DFT results

At the PBEsol on r²SCAN geometries level, the (111) CTB in cubic BN (boron nitride) in F-43m (rotation-type twin, normal tensile strain ε_⊥ = 3%, enthalpy at the fixed stress of that strain) shows an electron potential energy discontinuity at the fault, positive if higher on the cation-face side of 0.035 eV. At the r²SCAN+rVV10 level, the band of the Mo-Cl stretch of Cl bonded to Mo (mixed with the skeletal bend at Mo bonded to three Cl and two O; one mode per cell) at the reacting site after the step O-MoCl4* + H2O → O-MoCl3(OH)* + HCl (earlier: MoCl5 binds at O-H and loses Cl as HCl) on alpha-cristobalite SiO2 (101) surface carrying 4.9 × 10¹⁴ single silanols/cm² (computational cell 1.6 nm² in area) (remark: the product may have lower forms; less sure, as it couples to atoms that were held) shows a contribution of the assigned motion to the band of 63 %. At the HSE06 on r²SCAN geometries level, an O atom (bonded to 4 Zn; 2.86 Å from the defect) at an O vacancy holding two H (charge 0; as two H on metals; the missing O was bonded to 1 Ga and 3 Zn; nearest metals Zn at 1.6 Å, Ga at 1.9 Å, Zn at 1.9 Å, Zn at 3.0 Å and Zn at 3.2 Å) in amorphous Ga-Zn mixed oxide with a molar Ga-to-Zn ratio of 1:2 (remark: such values missed their lab check; a learned potential made the glass) shows a C_Q(¹⁷O) of 1.74 MHz. At the r²SCAN+rVV10 level, one HF molecule in non-crystalline silicon oxycarbide containing 9 atom % C but no H (simulation cell Si42C10O64) (diffusion bottleneck of a single cell, in an Si10C1O9 ring, centered 2.41 Å from the closest atom of the guest-free glass, closest contact d(H–O) = 1.63 Å) (remark: the glass is a bond-switching model; for the intact gas, which may also react with the glass; one of the path's saddles is unconfirmed, so the barrier may be too low) shows a jump length across the barrier of 3.1 Å, a largest net host-atom displacement for the hop across the barrier of 0.1 Å, a single-jump E_a from the less stable side (coarser settings) of 0.11 eV and a ΔE‡ for that one hop from the deeper to the shallower site (coarser settings) of 0.26 eV. At the ωB97M(2)//PBE0-D3(BJ) level, the gas-phase reaction Ca(OtBu)2 → Ca(OH)(OtBu) + Me2C=CH2 (remark: not checked against measurements) shows a ΔH_rxn at 298 K of 65.4 kJ mol⁻¹. At the r²SCAN+rVV10 level, an antiparallel bilayer of SnS2 on H-MoTe2 with its upper layer shifted 1/6 of the cell's long diagonal from AbA AcB stacking (sites lettered from the bottom, anions in capitals, strained to a common lattice, AbA BaC is at 1/3) (remark: not checked against measurements) shows a relative energy with respect to AbA BaC stacking of 55.03 meV per unit cell, a vertical distance between the nearest atomic planes of adjacent layers of 3.696 Å and a dipole potential step (upper vacuum relative to lower vacuum) of -36.0 mV. According to LAK, β1-NiZn in P4/mmm (r2SCAN structure) has a ⟨v_F⟩ of 8.33 ×10⁵ m/s. According to r²SCAN+rVV10//rev-vdW-DF2, the dissociation of adsorbed acac into adsorbed CH3C(O)CHC(CH2)O and H on Ru(0001) (acac: acetylacetonate) (remark: not checked against measurements) has a reaction energy at infinite separation of the adsorbed species of -0.72 eV. According to ωB97M(2)//PBE0-D3(BJ), the gas-phase reaction Fe(dmap)2 → Fe(dmap) + dmap (dmap: 1-dimethylamino-2-propoxo) (remark: not checked against measurements; the functionals disagree widely; a ground state's spin is unsure) has a bond strength as the dissociation enthalpy at T = 298 K of 467.5 kJ mol⁻¹. At the RPBE//r²SCAN+rVV10 level, the etch step (*C)3CH + H2O(g) → (*C)3C(OH) + H2(g) (H2O replacing H) on diamond(111), with one H on each top C atom (periodic surface cell, 0.88 nm² in area) (remark: not checked against measurements) shows an energy of adsorption before the reaction step (negative if bound) of 0.04 eV, an energy of reaction between the separated reactants and the separated products of 1.17 eV, an energy change from the separated reactants to the products as adsorbed, desorption not included of 1.18 eV and a desorption energy of the volatile product of -0.01 eV. At the DFT-r2SCAN level, wurtzite-phase Al0.75Sc0.25N in which 2.08% vacancies on the cation sublattice are compensated by 2.08% vacancies on the nitrogen sublattice (stress-free, Al35Sc12N47 SQS supercell, one configuration, monodomain) shows an e33 of 2.40 C m⁻², an e31 of -0.60 C m⁻², an e15 of -0.21 C m⁻² and a piezoelectric modulus e31,f of a laterally clamped film of -1.90 C m⁻². According to r²SCAN+rVV10 on rescaled rev-vdW-DF2 geometries, Mo substituting for one Si atom at a depth of 3.2 Å in Si-terminated Mo3Si(110) (remark: the same calculation in rev-vdW-DF2 missed its lab check on pure metals) has a formation energy of substitutional Mo on the Si site (referenced to the elemental solids) of 2.34 eV. At the PBEsol on r²SCAN geometries level, interstitial Ru in V2AlC in P63/mmc (remark: not checked against measurements) shows a heat of solution of Ru from bulk ruthenium of 3.08 eV. At the DFT-HSE06 level, LuNi2Al3 in P6/mmm (r2SCAN structure) shows a ⟨v_F⟩ of 7.17 ×10⁵ m/s. At the B2GP-PLYP-D3(BJ)//ωB97X-D3(BJ) level, the unimolecular decomposition of SiCl2(OH2)(g) to SiCl(OH2)(g) and Cl(g) (remark: not checked against measurements) shows a D_0 of 4.40 eV. At the r²SCAN+rVV10 level, the reaction PC4H11O3* → PC4H10O2* + HO* at a full inhibitor layer of butylphosphonic acid (bound by BuPO3H2 → PC4H10O3* + ½ H2; 5.4 per nm²) on W(110) (clean surface) (1.48 nm² of surface per supercell) (remark: this method missed its lab check on layers' densities and losses; an unconfirmed saddle; other bonds change too) shows a largest on-path barrier, referenced to a local minimum along the path of 0.74 eV. According to HSE06 on r²SCAN geometries, a Ga atom (bonded to 5 O; 3.24 Å from the defect) at an O vacancy holding one H (charge +1; as H on metal; the missing O was bonded to 3 In and 1 Ga; nearest metals Ga at 1.8 Å, In at 2.3 Å, In at 2.4 Å, Ga at 3.2 Å and In at 3.3 Å) in amorphous In-Ga oxide (In:Ga = 1:1) (remark: such values missed their lab check; a learned potential made the glass) has a ⁷¹Ga quadrupole coupling constant (C_Q) of -15.0 MHz. According to DFT-HSE06, an O vacancy near the interface of HfO2/SiO2 on the Si(001) substrate (2.6 Å into the amorphous SiO2 from interface 3, the second interface of SiO2 with HfO2, at a site bonded to 1 Hf + 1 Si, Fermi level at the VBM of Si, against O2 molecules) (remark: one site in one model; not checked against measurements) has an E_f (q = +2) of 5.58 eV, an E_f (q = +1) of 5.92 eV and an E_f (q = 0) of 6.26 eV. At the r²SCAN ΔSCF on HSE06 geometries level, a Ga atom (bonded to 3 N at 2.02 to 2.04 Å and 1 Al at 2.61 Å; 1.5 Å from the defect's centre; 0.7 Å into the Al0.25Ga0.75N from the interface at the Ga face (0001) of Al0.25Ga0.75N) at an O vacancy (charge 0; 0.8 Å into the amorphous Al2O3 from the interface at the Ga face (0001) of Al0.25Ga0.75N) in a stack of Al2O3 on (0001) Al0.25Ga0.75N (remark: atoms' shifts narrowly missed their lab check; one small model of the interface; the glass has partly ordered) shows a Ga 2p core-level shift relative to the same atom in the defect-free structure of -0.54 eV. At the rev-vdW-DF2 level, the band of the Si-H stretch of SiH bonded to three Si (3 modes per cell) at the reacting site after the step N-H* + HfCl4 → N-HfCl3* + HCl on Si(100)-(2×1), with one NH2 and one H on each dimer, and every NH2 on the same side of the row (1.2 nm² cell) (remark: not checked against measurements; the product may have lower forms) shows a surface-normal component of the infrared intensity per cell of 25 km/mol. At the B3LYP-D4/C-PCM level, TS2 for cleavage of the Si–O bond of the SiO2 model cluster Si(OSiH3)(OH)2-OH by HF in water (3 further explicit waters, etchant at 1 mol/L, associative path; at this point: H transfer) shows a Si–O_LG distance (LG: leaving group) of 1.658 Å and a magnitude of the imaginary vibrational frequency of 471 cm-1. At the LAK on r²SCAN geometries level, a Ga atom (bonded to 4 O; 3.23 Å from the defect) at interstitial H (charge -1; as H on metal; nearest metals Ga at 1.6 Å, Ga at 2.9 Å, Ga at 3.1 Å, In at 3.2 Å and In at 3.2 Å) in amorphous phase of In-Ga-Zn-O with 1:4:1 cation stoichiometry (remark: such values missed their lab check; a learned potential made the glass; usually not the lowest form at this charge; includes a lasting rearrangement of the glass; the sign means little, as η is near 1) shows a ⁷¹Ga quadrupole coupling constant (C_Q) of -12.0 MHz. According to DFT-PBEsol, polar orthorhombic (Pca21) HfO2 with Sc on 3.12% of the cation sites and Nb on 3.12% of the cation sites (σ = 0, Hf30ScNbO64 SQS (one configuration), monodomain, direction 1 = longest axis, direction 3 = +P defined from the fluorite structure) (remark: not checked against measurements) has a piezoelectric coefficient d33 of -1.9 pm/V, a piezoelectric coefficient d31 of -2.9 pm/V, a piezoelectric coefficient d32 of -1.9 pm/V, a piezoelectric coefficient d15 of -2.8 pm/V, a piezoelectric coefficient d24 of 7.7 pm/V and an effective d33,f of a film clamped by its substrate, along c of -3.43 pm/V. According to CCSD(T)//ωB97X-D3(BJ), the gas-phase dissociative ionization e⁻ + GaH2(NEtMe) → GaH(NEtMe) + H⁺ + 2 e⁻ (remark: not checked against measurements) has a minimum energy thermochemically required for the reaction at 0 K of 17.11 eV.